Calculated properties

BaSr₂Sc₂O₆(1 0 1) surface (space group I4/mmm, No. 139), 8.0 Å thin film / HSEsol / theoretical minimum direct band gap 4.236 eV